DFT results

When BaTiO3(100) [Amm2] covered by HoTl(100) [Pm-3m] is calculated with r²SCAN+rVV10, the shortest distance across is 2.20 Å and the interface dipole is -0.697 eV.
We ran DFT (r2SCAN) on Mo3Ti on a-HfO2 (remark: a learned potential made the glass; this method failed a lab check: effective work function on HfO₂) and found that its effective work function is 3.79 eV.
We ran r²SCAN+rVV10 on BaCdO2 in Pnma, No. 62 and found that its shear modulus is 42 GPa and its Young's modulus is 111 GPa.
When Sn5O2(PO4)2 in P-1 is calculated with DFT (r2SCAN), the shear modulus is 12 GPa and the Young's modulus is 30 GPa.
We ran r²SCAN+rVV10 on Sr2TiO4(001) covered by CuPd(110) and found that its spacing is 2.40 Å.
When Pm-3m Ca3BiN(110) on P-62m SrAs(10-10) is calculated with r²SCAN+rVV10 with HSE06 band edges, the valence offset (film less substrate) is 1.08 eV and the conduction offset (film less substrate) is 1.22 eV.
When MoS2(0001) [P6_3/mmc] covered by Si(100) [Fd-3m] is calculated with r²SCAN+rVV10, the work of separation is 0.633 J/m², the shortest distance across is 2.34 Å and the interface dipole is -0.205 eV.
We ran DFT (r2SCAN) on Zr5Si3 on AlGaAs2(001) and found that its interface energy is 0.316 J/m².
We ran r²SCAN+rVV10 with HSE06 band edges on SiO2(110) [I-42d] covered by ZrO2(100) [Pca2_1] and found that its valence offset (film less substrate) is 1.49 eV and its conduction offset (film less substrate) is -0.841 eV.
We ran r²SCAN+rVV10 on Si2N2O(010) [Cmc2_1] covered by CaF2(111) [Fm-3m] and found that its work of separation is 1.35 J/m², its shortest distance across is 1.67 Å and its interface dipole is -1.98 eV.
When InP(110) [F-43m] covered by TeO3(11-20) [R-3c] is calculated with r²SCAN+rVV10 with HSE06 band edges, the valence offset (film less substrate) is -2.52 eV and the conduction offset (film less substrate) is -0.750 eV.
When LaScO3(001) covered by Ru(0001) is calculated with r²SCAN+rVV10, the spacing is 1.72 Å.
We ran r²SCAN+rVV10 on Na(100) [Im-3m] covered by In(001) [I4/mmm] and found that its work of separation is 0.884 J/m², its shortest distance across is 3.06 Å and its contact potential is 1.39 eV.
We ran DFT (r2SCAN) on TiSi2-type titanium digermanide and found that its shear modulus is 92 GPa and its Young's modulus is 221 GPa.
We ran r²SCAN+rVV10 with HSE06 band edges on β-gallia-structured Ga2O3(100) covered by Cr(110) and found that its electron barrier is 0.133 eV.
We ran r²SCAN+rVV10 on WSi2(001) [I4/mmm] covered by NbTe2(20-1) [C2/m] and found that its work of separation is 0.990 J/m², its shortest distance across is 2.61 Å and its contact potential is 0.374 eV.
When a bilayer with GaS on top of TeO2 is calculated with HSE06 with r²SCAN's spin-orbit shift, the calculated lower sheet's gap is 3.67 eV and the calculated upper sheet's gap is 3.30 eV.
When SrO(100) [Fm-3m] covered by ZrO2(001) [P4_2/nmc] is calculated with r²SCAN+rVV10, the work of separation is 1.14 J/m², the shortest distance across is 2.61 Å and the interface dipole is 2.34 eV.
When HfO2(001) [P4_2/nmc] covered by ZnGeO3(0001) [R-3] is calculated with r²SCAN+rVV10, the work of separation is 0.800 J/m², the shortest distance across is 1.99 Å and the interface dipole is -0.150 eV.
We ran r²SCAN+rVV10 on NbIr3(111) [Pm-3m] covered by Pt(111) [Fm-3m] and found that its work of separation is 5.14 J/m², its shortest distance across is 2.73 Å and its contact potential is 0.533 eV.
We ran r²SCAN+rVV10 on MoS2(0001) [P6_3/mmc] covered by Mg(0001) [P6_3/mmc], coincidence cell 2 (remark: this method failed a lab check: work of separation) and found that its work of separation is 0.515 J/m².
When Fm-3m RbF(100) on R-3m Ba3P2O8(0001) is calculated with r²SCAN+rVV10, the work of separation is 0.500 J/m², the shortest distance across is 2.62 Å and the interface dipole is -0.0519 eV.
When In(101) [I4/mmm] on a SnSb2Te4(0001) [R-3m] substrate is calculated with r²SCAN+rVV10 with HSE06 band edges (remark: this method failed a lab check: a barrier's change between two metals on one substrate), the electron barrier is -0.287 eV and the hole barrier is 0.505 eV.
We ran r²SCAN+rVV10 with HSE06 band edges on Al(110) [Fm-3m] on a Mg2Si(111) [Fm-3m] substrate (remark: this method failed a lab check: a barrier's change between two metals on one substrate) and found that its electron barrier is 0.0126 eV and its hole barrier is 0.525 eV.